r2SCAN predicts that Mg-substituted polar orthorhombic HfO2 with Mg on 9.38% of cation sites and 4.69% of the O sites vacant to compensate it (stress-free, one quasi-random Hf29Mg3O61 cell) (remark: not checked against measurements) has a tr(ε∞)/3 of 4.51.
transition-state theory on r²SCAN+rVV10 predicts that methoxo(methyl)bis(methylcyclopentadienyl)hafnium adsorbed on a full inhibitor layer of aniline (bound by aniline → C6H6N* + ½ H2; 2.0 per nm²) on clean W(110) surface (1.48 nm² cell) (remark: not checked against measurements; with estimated vibrations) has an Arrhenius activation energy for molecular desorption (250 °C) of 1.01 eV, a log10 of the prefactor of molecular desorption in s⁻¹ at 250 °C of 18.8, a log10 of the rate constant for non-dissociative desorption in s⁻¹ at 150 °C of 6.7, a log10 of the rate constant for non-dissociative desorption in s⁻¹ at 250 °C of 9.0 and a log10 of the rate constant for non-dissociative desorption in s⁻¹ at 350 °C of 10.5.
r2SCAN gives Ti at the Σ5 (310)[001] symmetric tilt grain boundary in fcc Al (substituting for Al 2.4 Å from the boundary plane, one solute atom per 1.01 nm²) (remark: this method missed its lab check; may depend on the cell's size) a segregation energy ΔE_seg from a bulk Al substitutional site (negative if bound) of 0.11 eV.
r2SCAN predicts that the scandium interstitial in elemental silicon-I (net spin 1 μB at charge +2 and 2 μB at charge +1) (remark: the spin is unsure; such values missed their lab check) has an emission bandwidth at 0 K for electron capture by a center of charge +2 of 0.08 eV and an emission linewidth at 0 K for hole capture by the +1 charge state of 0.09 eV.
LDA gives Al-substituted polar orthorhombic ZrO2 with Al on 6.25% of cation sites and 1.56% of the O sites vacant to compensate it ((111) film at 0% biaxial strain, one quasi-random Zr30Al2O63 cell, single domain, axis 1 the long one and 3 along the polarization as counted from fluorite) (remark: not checked against measurements) a C11 of 347 GPa, a C22 of 389 GPa, a C33 of 389 GPa, a C23 of 135 GPa, a C13 of 117 GPa and a C12 of 141 GPa.
r²SCAN+rVV10 gives a C atom (bonded to 3 H and Al) of intact adsorbed AlMe3 on bare, unpassivated (110) RuAl (coverage 1.00 per nm²) a min. C-H bond distance of 1.09 Å, a longest C-H bond distance of 1.10 Å, a d(C–Al) of 1.96 Å and a height above the topmost non-hydrogen atom of the adsorbate-free surface of 3.4 Å.
rev-vdW-DF2 gives the Mo_W-V_Se defect pair in a free-standing 2H-WSe2 monolayer (remark: not checked against measurements) a pairing energy (neutral pair from neutral constituents, isolated defects minus complex) of -0.04 eV.
HSE06 gives m-ZrO2 (space group P21/c) with substitutional Gd at 12.5% and Ti at 6.25% of cation sites plus charge-compensating vacancies at 3.12% of O sites (stress-free, one quasi-random Zr26Gd4Ti2O62 cell) (remark: not checked against measurements) a tr(ε∞)/3 of 4.42.
r2SCAN gives an O atom (bonded to 3 Ga; 3.71 Å from the defect) at interstitial H (charge -1; as a hydroxyl; nearest metals Ga at 2.3 Å, Zn at 2.4 Å, Ga at 2.5 Å, Ga at 2.6 Å and Ga at 2.7 Å) in Ga-Zn-O in the amorphous phase (Ga:Zn at. ratio 5:1) (remark: such values missed their lab check; a learned potential made the glass; metals trap two of the electrons, and in HSE06 such forms are almost never as stable as charge +1; includes a lasting rearrangement of the glass) a nuclear quadrupole coupling constant C_Q of ¹⁷O of 5.65 MHz and an electric field gradient asymmetry parameter of 0.59.
ωB97M-V/SMD//B3LYP-D4 gives the first intermediate in the aqueous cleavage of the In-P bond of In(OH)2(H2O)-PH2 (a cluster model of InP) by acetic acid (3 further explicit waters, etchant at 1 mol/L, a path on which the metal first binds the new group; at this point: with the bond whole and a new group other than water on the metal) an In(central)–P(leaving) Wiberg index of 0.94, an IAO atomic charge at the In centre of 1.32 e and a leaving P atom charge (IAO) of -0.24 e.
harmonic transition-state theory on RPBE//rev-vdW-DF2 gives CNH(ads) → CN(ads) + H(ads) on Si-terminated TaSi2(10-12) (remark: the surface itself rearranges; the barrier may be far too high, as the path may not begin at the reactant's lowest pose) a log10 of the forward rate constant in s⁻¹ at 200 °C of 2.1, a log10 of the forward rate constant in s⁻¹ at 300 °C of 4.2, a log10 of the forward rate constant in s⁻¹ at 400 °C of 5.7 and a lg(k_rev/s⁻¹) at 300 °C, site-normalised, unit coverages of 5.2.
HSE06 ΔSCF on r²SCAN+rVV10 geometries predicts that a C atom (in CH3; bonded to 3 H, and to In of the surface) of reacted AlMe3 (split into C2H6Al (on O and Zn) and CH3 (on In)) on pristine surface of amorphous InGaZnO4 (coverage 0.86 per nm²) (remark: its lab check passed, but had no case like this; one small patch, and a learned potential made the glass; other products may be lower) has an EB(C 1s) (adsorbate-free surface E_vac = 0, calibrated to one experimental line) of 289.56 eV.